Computed values

| crystal | space group | system | functional | remark | result |
|---|---|---|---|---|---|
| AlN | - | platinum-for-aluminum substitution, q = -2, S = 1/2, approximately C1 symmetry | HSE | - | total spin population on the Al atoms 0.05 electrons; total spin population on the N atoms 0.32 electrons; total spin population on the Pt atoms 0.63 electrons |
| ZrSiO4 | I41/amd | Al on Si's site next to N on O's site, charge +3, spin 1/2, about C1 symmetry, nucleus: Zr with 8 O at 2.02 to 2.44 Å, 3.31 Å from the atom with the most spin | r2SCAN on HSE06 geometries | the isotropic part is numerically unsure by about 3 MHz; the isotropic part lacks core polarization; in a test radical the isotropic part was over 25% off the all-electron value | ⁹¹Zr Fermi contact term A<sub>iso</sub> -13.0 MHz |
| added rhodium atom in amorphous SiO<sub>2</sub> of normal density made by bond switching | - | for q = -1, averaged over cells with only the lowest-energy site of each counted | r²SCAN | the glass is a bond-switching model | Bader charge of Rh -0.54 e; net spin moment 0.0 μ_B |
| Si(001)-2×1 surface without adsorbates | - | band of the antisymmetric Si-C stretch of C bonded to four Si (mixed with the rock of SiH3 bonded to C; one mode per cell) at the reacting site after the step SiH4(g) → SiH3* + H* (at the two atoms of one dimer (bare Si and bare C)), simulation cell of 2.4 nm² | GGA-PBEsol | not checked against measurements; another conformer than in r2SCAN+rVV10; the product may have lower forms | IR intensity per cell from the dynamic dipole normal to the surface 0.0 km/mol |
| decomposition of chemisorbed or physisorbed CH<sub>3</sub>CCH to surface-bound CH<sub>2</sub>CCH and H on Al/Ru-terminated RuAl(110) | - | - | optB88-vdW//rev-vdW-DF2 | the same calculation in rev-vdW-DF2 missed its lab check | activation energy from the adsorbed reactant 0.96 eV; transition-state energy referenced to the vapor-phase reactant -1.94 eV |
| a bilayer of WSiGeN4 (N-Ge-N-W-N-Si-N from the bottom) on WSiGeN4 (N-Si-N-W-N-Ge-N from the bottom) sliding from AbBcBbA BaAcAaB to AbBcBbA CbBaBbC stacking | - | sites lettered from the bottom, anions in capitals | r2SCAN+rVV10 | not checked against measurements | a (fixed at the monolayer value) 2.945 Å; magnitude of the electrostatic potential step across a lone WSiGeN<sub>4</sub> layer on this lattice 0.501 V; interlayer binding energy (in AbBcBbA BaAcAaB stacking) 30.14 meV/Å²; sliding barrier (out of AbBcBbA BaAcAaB stacking) 40.46 meV per unit cell; sliding barrier per area (out of AbBcBbA BaAcAaB stacking) 5.388 meV/Å²; sliding barrier (out of AbBcBbA CbBaBbC stacking) 2.23 meV per unit cell |
| θ-Al<sub>2</sub>O<sub>3</sub> | - | defect pair of a magnesium-for-aluminum substitution and a vacancy on the aluminum sublattice, charge -1, spin 3/2, on the Al site with 4 O at a mean 1.77 Å and the Al site with 6 O at a mean 1.93 Å, about Cs symmetry, nucleus: Al with 6 O at 1.85 to 1.95 Å, part of the defect, 3.6 Å from the atom with the most spin | r2SCAN on HSE06 geometries | the ground state is unsure; the isotropic part lacks core polarization | ²⁷Al Fermi contact coupling A<sub>iso</sub> -4.02 MHz; ²⁷Al anisotropic hyperfine constant b (A∥ = a + 2b) -0.24 MHz |
| a-In-Ga-O (cation ratio In:Ga = 1:5) | - | Ga atom (bonded to 5 O; 3.73 Å from the defect) at an O vacancy holding one H (charge -1; as H on metal; the missing O was bonded to 3 Ga; nearest metals Ga at 1.8 Å, Ga at 1.8 Å, Ga at 2.0 Å, Ga at 3.3 Å and Ga at 3.6 Å) | r²SCAN | such values missed their lab check; a learned potential made the glass; metals trap two of the electrons, and in HSE06 such forms are almost never as stable as charge +1 | nuclear quadrupole coupling constant C_Q of ⁷¹Ga 16.8 MHz; electric-field-gradient (EFG) asymmetry η 0.18 |
| InGaZnO<sub>4</sub> in the amorphous phase | - | O atom (bonded to 1 In, 1 Ga and 1 Zn; 3.22 Å from the defect) at an O vacancy with one H 2.2 Å away (charge -1; as H on metal; the missing O was bonded to 1 Ga and 2 Zn; the metals nearest to the vacant site are Zn at 1.6 Å, Ga at 1.7 Å, Zn at 1.7 Å, Zn at 2.7 Å and Zn at 3.3 Å) | HSE06 on r2SCAN geometries | such values missed their lab check; a learned potential made the glass; it may ionize in a larger cell; metals trap two of the electrons, and in HSE06 such forms are almost never as stable as charge +1 | ¹⁷O NMR quadrupolar coupling parameter C_Q 4.57 MHz |
| gas-phase dissociation As(NH2)(NHtBu)2 → As(NHtBu)2 + NH2 | - | - | PBE0-D3(BJ)//ωB97X-D3(BJ) | not checked against measurements | bond strength (BDE, 0 K) 2.85 eV |
| cubic rocksalt (B1) GaN with magnesium and molybdenum substituting 6.25% and 2.08% of the cations, respectively | - | zero stress, one Ga<sub>44</sub>Mg<sub>3</sub>MoN<sub>48</sub> special quasirandom structure (SQS) | LDA | not checked against measurements | a lattice parameter 4.195 Å |
| Al<sub>3</sub>Ru<sub>2</sub> | I4/mmm | silver impurity atoms dissolved, rich limits from the elemental reference phases or the onset of spontaneous vacancy formation, neglecting secondary compound phases | RPBE on r2SCAN geometries | the same calculation in r2SCAN missed its lab check; this route is in doubt | equilibrium E<sub>a</sub> for Ru-vacancy-assisted diffusion from the ground-state site, Ru-rich 5.27 eV; equilibrium activation energy for diffusion by the Al vacancy mechanism, relative to its most stable site (Ru-rich limit) 2.55 eV; equilibrium activation energy for diffusion by the Ru vacancy mechanism, relative to its most stable site (Al-rich limit) 3.51 eV; equilibrium E<sub>a</sub> for Al-vacancy-assisted diffusion from the ground-state site, Al-rich 6.40 eV |
| bixbyite In2O3 | Ia-3 | Tc on In's site, charge +3, spin 1/2, on the In site with 6 O at a mean 2.19 Å, about C2 symmetry, nucleus: O with 1 Tc at 1.78 Å and 1 In at 2.40 Å, 1.78 Å from the atom with the most spin, mean of 2 alike | DD-PBE0 on HSE06 geometries | - | ¹⁷O isotropic hyperfine coupling constant 0.82 MHz; ¹⁷O anisotropic HFCC A<sub>aniso</sub> (A∥ = A<sub>iso</sub> + 2A_aniso) -5.38 MHz; Voronoi spin population of the atom -0.008 electrons |
| freestanding (110) film of cubic-phase CeO<sub>2</sub> (fluorite, space group Fm-3m) with a thickness of 8 cation layers | - | 2 NH<sub>3</sub> adsorbed on each surface per 42 Å² cell | one-shot HSE06 on r2SCAN+rVV10 orbitals and geometries | this method missed its lab check; sensitive to the arrangement of H; the k-mesh can miss a band edge | ionization energy from the bulk VBM averaged over both surfaces 4.99 eV |
| short-circuited Mo(110)/Pca2_1-ZrO<sub>2</sub>(001)/Mo(110) heterostructure | - | 8 cation planes thick, bcc Mo strained to fit the film, abrupt single-domain model, polarization counted from cubic fluorite, with 1 O added for each outermost cation at its top interface, polarized away from the top interface | PBEsol on r2SCAN+rVV10 geometries | the same calculation in HSE06 missed its lab check | Schottky barrier for electrons Φ<sub>Bn</sub> (P away from the contact) 1.38 eV; conduction-band offset from the electrode Fermi level (P toward the interface) 1.16 eV; hole barrier height for polarization directed away from the interface 2.46 eV; E<sub>F</sub> − E<sub>V</sub> at the interface that the polarisation points towards 2.69 eV |
| ligand redistribution TiHF<sub>3</sub>(g) + AlH<sub>3</sub>(g) → TiH<sub>2</sub>F<sub>2</sub>(g) + AlH<sub>2</sub>F(g) | - | - | CCSD(T)//ωB97X-D3(BJ) | not checked against measurements | reaction enthalpy ΔH<sub>r</sub> (298 K) 26.5 kJ/mol |
| chlorine-terminated Si<sub>0.5</sub>Ge<sub>0.5</sub> (100) in the 2×1 reconstruction with singly capped dimer atoms | - | one impact of a neutral 25 eV Xe atom, normal incidence, aim point 0.1 Å from the highest-lying Si, line–atom distances 0.64 Å (Cl, 1.9 Å above top) and 0.10 Å (Si, at top), 0 K slab, depth = distance below the highest host atom, negative when above | r2SCAN molecular dynamics | one trajectory, not a mean | kinetic energy (KE) of the substrate atoms at a simulation time of 654.9 fs 4.03 eV |
| amorphous In-Ga-Zn-O (In:Ga:Zn = 2:1:3) | - | O atom (neighbours Zn at 2.05 Å (which has 4 O), Zn at 2.06 Å (4 O), In at 2.14 Å (6 O), In at 2.16 Å (6 O)), undefected host, quenched structure no. 4, broadening width 1 eV, energies corrected to reproduce the experimental peak in ZnO | LAK with a full core hole on r2SCAN geometries | such values missed their lab check; a learned potential made the glass | O K-edge absorption threshold (taken at a cross-section of 0.25 Mb) 531.88 eV; spectral centroid E<sub>c</sub> of the oxygen K-edge absorption in the range 528 to 548 eV 538.30 eV; energy of the 1st of 3 peaks in the oxygen K-edge X-ray absorption spectrum 533.8 eV; O K-edge absorption peak energy (2nd of 3 peaks) 537.6 eV; O K-edge XANES peak position (peak 3 of 3) 541.4 eV |
| WSe2 | - | recoiling W atom, 2H polytype, bonded to 6 Se, 150-atom cell at 0 K, at r2SCAN+rVV10's lattice, kicked about 3° off [0001], 48° from pointing at a bonded neighbour, on a line that passes 0.2 Å from the Se atom 4.9 Å ahead, one trajectory after a recoil of 17.2 eV | HSE06 on r2SCAN geometries | not checked against measurements; run without spin, though a magnetic state lies lower | stored defect energy after relaxation 8.95 eV |
| surface reaction C5H5* → cyclo[CCHCHCHCH]* + H* over Rh(100) | - | - | RPBE//rev-vdW-DF2 | - | activation energy from the adsorbed reactant 1.39 eV |
| Zn and Zr co-doped wurtzite AlN (16.7% and 16.7% of cation sites, respectively) | - | (0001) film, equibiaxial strain -1%, one SQS realization (Al<sub>32</sub>Zn<sub>8</sub>Zr<sub>8</sub>N<sub>48</sub>), lowest unconstrained path found for polarization switching in 48 f.u. | r2SCAN+rVV10 | not checked against measurements | transition-state energy for polarization switching, relative to the initial polar state 75.6 meV per formula unit |
| β-Si<sub>3</sub>N<sub>4</sub>(0001) surface terminated with 6.0 NH<sub>2</sub> and 6.0 NH per nm² | - | band of the Hf-N stretch of NH2 bonded to Hf (mixed with the motion of the slab's own bonds; the higher in wavenumber of 2 such; one mode per cell) at the reacting site before the step N-HfCl(NH2)2* + NH3 → N-Hf(NH2)3* + HCl (earlier: HfCl4 binds at N-H and loses Cl as HCl, then NH3 replaces the grafted group's Cl with NH2, releasing HCl (twice)), simulation cell of 1.5 nm² | r2SCAN+rVV10 | - | average length of the bonds undergoing the stretching vibration 2.080 Å; k<sub>∥</sub> (Cartesian, interatomic, along the bond) 13.9 eV/Å² |
| Be and Hf co-doped wurtzite AlN (25% and 25% of cation sites, respectively) | - | zero stress, single Al<sub>24</sub>Be<sub>12</sub>Hf<sub>12</sub>N<sub>48</sub> SQS, homogeneous polarization switching via the nonpolar h-BN-like phase | r2SCAN+rVV10 | - | V/N<sub>cation</sub> at the transition state 20.96 Å^3; c/a ratio at the saddle point 1.313; calculated E<sub>g</sub> (at the transition state) 0.95 eV |
| SiC | F-43m | Mg substituting for Si at the C core of a 30° Shockley partial, Burgers vector 1/6⟨112⟩, line along ⟨110⟩, glide plane (111), core structure: glide set, with its core atoms paired along the line, one defect per 12.3 Å of line | HSE06 on r2SCAN geometries | not checked against measurements | equilibrium charge state q at the dislocation core for E<sub>F</sub> = E<sub>VBM</sub> + E<sub>g</sub>/2 -1 e; most stable charge state in the bulk with the Fermi level at mid-gap -1 e; ε(0/-1) − E<sub>VBM</sub>,bulk at the core 0.96 eV; ε(-1/-2) − E<sub>VBM</sub>,bulk at the core 1.84 eV; +1/0 charge-state transition energy in the bulk crystal, away from the dislocation, referenced to the bulk valence band edge 0.48 eV; 0/-1 charge-state transition energy in the bulk crystal, away from the dislocation, referenced to the bulk valence band edge 0.80 eV |
| amorphous In-Ga-Zn-O (In:Ga:Zn = 3:2:1) | - | O atom (bonded to 2 In, 1 Ga and 1 Zn; 3.65 Å from the defect) at an O vacancy (charge +2; the missing O was bonded to 2 In, 1 Ga and 1 Zn; nearest metals Ga at 2.0 Å, In at 2.1 Å, Zn at 2.2 Å, In at 2.2 Å and In at 3.4 Å) | r²SCAN | not checked against measurements; a learned potential made the glass; without the cell's charged background, about 0.2 eV higher per unit of positive charge; with the core hole its sign may differ | initial-state oxygen 1s core-electron binding energy minus its mean value in the film without defects 0.36 eV; initial-state oxygen 1s core-electron binding energy minus that of the same atom without the defect 0.44 eV |
| α-cristobalite SiO<sub>2</sub>(101) surface with 4.9 single silanol groups per nm² | - | band of the Si-O stretch of OH bonded to Si (2 modes per cell) at the reacting site after the step Hf-O-H* + InMe3 → Hf-O-InMe2* + CH4 (earlier: HfCl4 binds at O-H and loses Cl as HCl, then H2O replaces the grafted group's Cl with OH, releasing HCl (three times)), simulation cell of 1.6 nm² | rev-vdW-DF2 | the product may have lower forms | average length of the bonds undergoing the stretching vibration 1.628 Å |
| the reaction CH3CH(CH3)OH* → CH3CH(CH3)O* + H* on Mo(110) precovered with 4.5 N(CH3)2 per nm² | - | 1.12 nm² cell | optB88-vdW//rev-vdW-DF2 | the same calculation in rev-vdW-DF2 missed its lab check on clean surfaces' barriers; the layer rearranges into a higher form than its reference, and a lower one may exist | activation energy from the adsorbed reactant 0.44 eV |
| all-amorphous HfO<sub>2</sub>-on-In<sub>3</sub>GaZn<sub>2</sub>O<sub>8</sub> stack | - | O atom (bonded to 1 H at 0.96 Å and 2 Hf at 2.15 to 2.25 Å; bonded to the added H; 1.0 Å into the amorphous HfO2 from the interface) at an O vacancy with added NH (charge +6; 0.7 Å into the amorphous In3GaZn2O8 from the interface) in a stack | PBEsol ΔSCF on HSE06 geometries | atoms' shifts narrowly missed their lab check; one small model of the interface; includes a wider rearrangement of the stack; atoms move off their sites; the passivant doesn't stay bonded at the defect; a lower structure may be missing | E<sub>B</sub>(O 1s, with defect) − E<sub>B</sub>(O 1s, same atom without defect) 2.69 eV; ΔE<sub>B</sub>^initial(O 1s) vs. the same atom without the defect 1.97 eV; final-state relaxation contribution to the O 1s BE shift vs. the same atom with no defect 0.72 eV |
| the gas-phase ligand exchange MoO2I2 + SiCl4 → MoO2ClI + SiCl3I | - | - | ωB97X-D3(BJ) | - | length of the reacting Mo–I bond in the first reactant 2.57 Å; Mayer bond order (MBO) of the reactive Mo–I bond in the first reactant 1.12; Hirshfeld stockholder charge of the first reactant's molybdenum atom 0.75 e; reacting Si-Cl bond distance in reactant 2 2.02 Å; Mayer bond order of the second reactant's reacting silicon–chlorine bond 1.25; net atomic charge of Si in the second reactant from Hirshfeld analysis 0.34 e |
| O at a subsurface interstitial site of the N-terminated ε-phase TaN(10-11) surface | - | O coverage 4.8 atoms/nm² (4 per cell), most weakly bound atom at its most stable subsurface site within 2.15 Å of the surface, the rest staying adsorbed | rev-vdW-DF2 | metastable, as a structure with another adatom moved lies lower | greatest distance moved by a host atom under the combined influence of the cell's O atoms 0.14 Å; elastic energy stored in the cell's host lattice by all its oxygen atoms 0.84 eV |
| antipolar orthorhombic Pbca ZrO<sub>2</sub> with cation fractions of 9.38% yttrium and 9.38% vanadium | - | zero stress, one Zr<sub>26</sub>Y<sub>3</sub>V<sub>3</sub>O<sub>64</sub> special quasirandom structure (SQS) | LDA | not checked against measurements; the polar phase is strongly distorted | energy above the polar orthorhombic phase (Pca2_1) 10.5 meV per formula unit |
| BN | F-43m | Si on B's site, charge 0, spin 1/2, about C3v symmetry, nucleus: N with 4 B at 1.57 Å, 4.67 Å from the atom with the most spin | HSE | this charge is never the stable one; the cell is far too small for this state | ¹⁴N principal hyperfine coupling constant (smallest in magnitude) 13.9 MHz; nitrogen-14 hyperfine interaction tensor eigenvalue with the middle absolute value 13.9 MHz; ¹⁴N HFC tensor principal value of greatest magnitude 14.0 MHz; core spin-polarisation contribution to the ¹⁴N Fermi contact term 0.36 MHz |